Simulation summary

(110) TiAgCuAl surface (space group P4mm), 4.0 Å thin film by DFT-r2SCAN -> vacuum work function 4.26 eV
(11-20) BaGdO2 surface (space group R-3m), 3.5 Å thin film by DFT-r2SCAN -> vacuum work function 2.81 eV
(100) BaFeSi3 surface (space group I4mm), 12.7 Å thin film by DFT-PBEsol (remark: doubtful) -> vacuum work function 3.25 eV
(001) V10Mo surface (space group C2/m), 16.8 Å thin film by HISS -> vacuum work function 3.93 eV
(100) Ta2Nb4CN5 surface (space group C2/m), 5.6 Å thin film by DFT-r2SCAN -> vacuum work function 3.43 eV
(010) Y2ZnSn surface (space group P21/m), 4.2 Å thin film by DFT-HSE06 -> vacuum work function 3.01 eV
(100) Pd5Au surface (space group C2/m), 9.0 Å thin film by DFT-r2SCAN -> vacuum work function 5.29 eV
(001) Ti2Al surface (space group Pnma), 12.6 Å thin film by DFT-PBEsol -> vacuum work function 3.73 eV
(10-10) Ti3Co2Ga3 surface (space group P-62m), 17.1 Å thin film by DFT-r2SCAN -> vacuum work function 4.08 eV
(100) Pd3In2As surface (space group Cmc21), 5.8 Å thin film by DFT-HSE06 (remark: doubtful: the cells may differ in a second way, such as a distortion that only some of them made, so their differences needn't come from the stated change) -> vacuum work function 4.42 eV
(100) HfCoSi surface (space group P4/nmm), 7.4 Å thin film by r2SCAN+rVV10 -> vacuum work function 4.18 eV
MoCo2Pt, (100) film, about 7 Å thick, with Ir for the outermost Co by TM -> vacuum work function 5.16 eV
(110) La2AsSe surface (space group P4/mmm), 12.1 Å thin film by DFT-PBEsol (remark: doubtful) -> vacuum work function 2.85 eV
ZrRhGe (space group Pnma), (010) surface, 4.0 Å film by vdW-DF2 -> vacuum work function 4.35 eV
(110) RuSn surface (space group Pm-3m), 4.5 Å thin film by vdW-DF3-opt1 -> vacuum work function 4.81 eV
(10-10) Ca3PtGa3Sn2 surface (space group P-62m), 12.5 Å thin film by DFT-PBEsol -> vacuum work function 3.33 eV
(11-20) CsMnVCl6 surface (space group P312), 12.6 Å thin film by WC -> vacuum work function 5.29 eV
MnCu2Al Heusler alloy (space group Fm-3m), (110) surface, 4.1 Å film by DFT (LDA) -> vacuum work function 4.67 eV
FePd5, (010) film, around 11 angstroms thick, outermost palladium swapped out for copper by HSE03 -> vacuum work function 4.12 eV
(10-11) Pd2AuSn4 surface (space group R-3m), 11.2 Å thin film by r2SCAN+SOC -> vacuum work function 4.42 eV
(001) PtAg8 surface (space group I4/mmm), 6.0 Å thin film by DFT-HSE06 -> vacuum work function 4.28 eV
(0001) ordered GaP0.5As0.5 surface (space group R-3m), 13.0 Å thin film by DFT-r2SCAN -> vacuum work function 4.22 eV
(10-10) Y3PSe2 surface (space group P-3m1), 13.8 Å thin film by DFT-PBEsol -> vacuum work function 3.40 eV
(10-11) ThCd2 surface (space group P6/mmm), 15.9 Å thin film by r2SCAN+SOC -> vacuum work function 3.66 eV
(100) Ni7Ge2Si surface (space group I4/mmm), 3.6 Å thin film by DFT-PBEsol -> vacuum work function 4.78 eV
Ag2TeI6, antimony on the tellurium site in a sheet, 1 out of 4 by DFT-PBEsol -> vacuum work function 5.71 eV
RuIn3, (100) film, around 7 angstroms thick, outermost indium swapped out for lead by DFT-r2SCAN -> vacuum work function 4.14 eV
VMoSi, (10-10) film, thickness t ≈ 12 Å (ordered-cell indices), Hf substitution at the outermost V sites by DFT-HSE06 -> vacuum work function 4.58 eV
(010) Y6CSe3S2 surface (space group C2/m), 11.6 Å thin film by DFT-PBEsol -> vacuum work function 2.89 eV
(100) MgCo2B2 surface (space group I4/mmm), 6.9 Å thin film by DFT (LDA) -> vacuum work function 4.70 eV
(11-20) Ag6Al surface (space group R-3), 11.3 Å thin film by MS0 -> vacuum work function 4.17 eV
SnAs, (10-10) film, around 10 angstroms thick, outermost arsenic swapped out for gold by DFT-r2SCAN -> vacuum work function 4.26 eV